compound, space group, case, functional, result
SnGeSi2O8, Imm2, -, PBEsol, longest O bond length in the first coordination shell 2.012 Å
NbTa2TiO8, Immm, -, r2SCAN, longest O bond length in the first coordination shell 2.059 Å
SiWO5, Pm, +1% (001) biaxial strain, PBEsol, longest O bond length in the first coordination shell 1.880 Å; (001) out-of-plane strain -0.347 %
Pb2HfTiO6, Pmm2, -1.2% biaxial strain in the (100) plane, PBE, longest O bond length in the first coordination shell 2.087 Å
Ge2N2O, Cmc2_1, -0.5% (001) biaxial strain, PBEsol, longest O bond length in the first coordination shell 1.766 Å; (001) out-of-plane strain 0.082 %
Hf3SiO8, C2/m, -1% biaxial strain in the (010) plane, PBE, longest O bond length in the first coordination shell 2.112 Å; (010) out-of-plane strain 0.623 %
TiHfLaKO6, Pmm2, -, PBEsol, longest O bond length in the first coordination shell 2.126 Å
Hf2ZrTiO8, P2, +0.8% uniaxial strain along [001], PBE, longest O bond length in the first coordination shell 2.180 Å; ⟨ε_⊥⟩ -0.296 %
Hf2YLaO7, Imma, -, PBEsol, longest O bond length in the first coordination shell 2.355 Å
Mo3WO12, Pm, uniaxial strain ∥ [100]: +1%, rVV10, longest O bond length in the first coordination shell 1.966 Å; ⟨ε_⊥⟩ -0.304 %
CrVRbO6, Imma, at 4 GPa, LDA, longest O bond length in the first coordination shell 1.816 Å; volumetric strain -2.719 %
CuSeO4, Cmcm, uniaxial strain ∥ [100]: -0.75%, PBEsol, longest O bond length in the first coordination shell 1.703 Å; ⟨ε_⊥⟩ 0.299 %
SnWO5, Pmma, -2.4% biaxial strain in the (001) plane, rev-vdW-DF2, longest O bond length in the first coordination shell 2.195 Å; (001) out-of-plane strain 5.641 %
HfZr2TiO8, C222, -, PBEsol, longest O bond length in the first coordination shell 2.166 Å
Nb2TaK3O9, Cm, +3% (001) biaxial strain, PBEsol, longest O bond length in the first coordination shell 2.270 Å; (001) out-of-plane strain -2.055 %
SnSi2O6, C222, +3% (100) biaxial strain, PBE, longest O bond length in the first coordination shell 1.638 Å; (100) out-of-plane strain -2.611 %